Pd<sub>5</sub>Zn<sub>4</sub>Al (110) surface (#123), 4.4 Å thin film
functional: HSE06
remark: doubtful: it includes the strain energy of another functional's geometry
surface energy per unit area: 1.25 J/m2